Computed values

DFT (PBEsol) gives tetragonal MgSc3Mn2 in No. 123 (remark: without LO-TO splitting) a highest optical phonon frequency at Γ of 257 cm⁻¹.

GFN1-xTB (tight binding) predicts that tetragonal ordered Sn0.3Si0.7 in No. 119 (remark: without LO-TO splitting) has a highest optical phonon frequency at Γ of 435 cm⁻¹.

EAM (force field) predicts that Co2FeAl in Fm-3m (-1.5% uniaxial strain along [111]) (remark: without LO-TO splitting) has a highest optical phonon frequency at Γ of 354 cm⁻¹.

MACE-MPA-0 (machine-learned potential) predicts that rhombohedral MgTi2C in No. 160 (remark: without LO-TO splitting) has a highest optical phonon frequency at Γ of 535 cm⁻¹.

hybrid DFT (HSE06) predicts that orthorhombic Mo2IrRh in No. 65 (remark: without LO-TO splitting) has a highest optical phonon frequency at Γ of 221 cm⁻¹.

DFT (PBEsol) gives IrRuCu2Al4 in P3m1 (remark: without LO-TO splitting) a highest optical phonon frequency at Γ of 387 cm⁻¹.

DFT (r2SCAN) gives monoclinic CuHg2ScTe4 in No. 8 (remark: without LO-TO splitting) a highest optical phonon frequency at Γ of 245 cm⁻¹.

MACE-MPA-0 (machine-learned potential) predicts that rhombohedral ordered InAs0.8Sb0.2 in No. 160 (lattice parameters set to In5P4Sb values) (remark: without LO-TO splitting) has a highest optical phonon frequency at Γ of 237 cm⁻¹.

r2SCAN+D3(BJ) predicts that triclinic AgAuN4Te2 in No. 2 (under uniaxial strain of +1.5% in the [010] direction) (remark: doubtful: the cell isn't fully relaxed; without LO-TO splitting) has a highest optical phonon frequency at Γ of 2395 cm⁻¹.

DFT (r2SCAN) gives tetragonal HfAg2 in No. 129 (remark: without LO-TO splitting) a highest optical phonon frequency at Γ of 165 cm⁻¹.

DFT (r2SCAN) predicts that monoclinic In2C3N6 in No. 12 (remark: without LO-TO splitting) has a highest optical phonon frequency at Γ of 2124 cm⁻¹.

DFT (r2SCAN) gives rhombohedral Ba2ScBiO6 in No. 148 (remark: doubtful; without LO-TO splitting) a highest optical phonon frequency at Γ of 714 cm⁻¹.

DFT (PBEsol) gives orthorhombic TaSi2C3 in No. 44 (remark: without LO-TO splitting) a highest optical phonon frequency at Γ of 766 cm⁻¹.

DFT (PBEsol) gives tetragonal VIr ([110]–[001] shear strain: +1.8%) (remark: without LO-TO splitting) a highest optical phonon frequency at Γ of 249 cm⁻¹.

DFT (PBEsol) predicts that FeB-type titanium monosilicide ([100]–[010] shear strain: +2.25%) (remark: without LO-TO splitting) has a highest optical phonon frequency at Γ of 468 cm⁻¹.

DFT (LDA) predicts that L12 ZrRh3 in No. 221 (remark: without LO-TO splitting) has a highest optical phonon frequency at Γ of 223 cm⁻¹.